Computed values

PBEsol at r2SCAN's lattice predicts that Ta on Hf's site next to interstitial H in HfO2 (Pca21) (charge -3, C1 symmetry, local vibrational mode: the 3rd highest of 3) (remark: its lab check passed, but had no case like this; may lie within the host's longitudinal optical band) has a harm. freq. of 772 cm⁻¹.
PBEsol on HSE06 geometries gives substitutional Ir on the Si site (Ir$_\text{Si}$) in quartz (SiO$_{2}$) (P3$_{2}$21) (charge -2, spin 1/2, about C1 symmetry, nucleus: Si with 4 O at 1.58 to 1.64 Å, 3.04 Å from the atom with the most spin) (remark: the isotropic part lacks core polarization) a ²⁹Si Fermi contact term of 4.21 MHz and an anisotropic ²⁹Si hyperfine constant b (A∥ = a + 2b) of -0.87 MHz.
r2SCAN+rVV10 gives the etch step (*Si)2(*SiI)SiI + Br(g) → (*Si)2SiIBr + *SiI• (Br• breaking the Si-Si dimer bond) on Si(100)-(2×1), with one I on each dimer atom (1.18 nm² cell) (remark: this method missed its lab check on barriers; includes the strain of a crowded layer; semilocal DFT tends to lower or remove radicals' barriers) an intrinsic activation energy (relative to the adsorbed reactant) of 1.08 eV, a reverse reaction barrier with an intermediate as the initial state of 0.27 eV and a max_(i<j) (E$_{j}$ − E$_{i}$) along the reaction path of 1.08 eV.
r2SCAN ΔSCF on r2SCAN+rVV10 geometries gives a C atom (in C7H9; bonded to H and 2 C, and to Ru of the surface; one of 4 alike) of the adsorbed product of the step Ru(EtCp)2 → Ru(EtCp)* + EtCp* on clean Ru(0001) (adsorbed at an areal density of 0.99/nm²) (remark: its lab check passed, but had no case like this; the product may have lower forms) a binding energy of the C 1s photoemission line (zero at the Fermi level, calibrated using one measured line) of 284.01 eV.
HISS predicts that substitutional As on the O site (As$_\text{O}$) in B4 ZnO (overall spin moment 1 μB when the defect charge is +4, 0 μB when it is +3) (remark: it has rearranged away from the named sites; one charge is never the lowest (negative U); the same atoms are lower as another defect; an unsure charge correction; such values missed their lab check) has an E(q = +4, R$_{eq}$ of q = +3) − E(q = +4, R$_{eq}$ of q = +4) of 0.98 eV, a S$_{HR}$ in charge state +4, from the geometry of charge state +3 of 38, an effective vibrational quantum ħΩ at charge +4 along the generalized coordinate Q between charge states +4 and +3 of 22 meV, an E(q = +3, R$_{eq}$ of q = +4) − E(q = +3, R$_{eq}$ of q = +3) of 1.07 eV, a S$_{HR}$ in charge state +3, from the geometry of charge state +4 of 38 and an effective vibrational quantum ħΩ at charge +3 along the generalized coordinate Q between charge states +4 and +3 of 25 meV.
HSE06 on r2SCAN geometries gives an O atom (bonded to 1 In and 2 Ga; 2.40 Å from the defect) at an O vacancy with one H 4.3 Å away (charge +1; as H on metal; the missing O was bonded to 1 In and 2 Ga; the metals nearest to the vacant site are Ga at 1.9 Å, In at 2.0 Å, Ga at 2.3 Å, In at 2.9 Å and Ga at 3.5 Å) in amorphous In-Ga oxide (In:Ga = 1:2) (remark: such values missed their lab check; a learned potential made the glass) a ¹⁷O quadrupolar coupling constant C_Q of 4.89 MHz.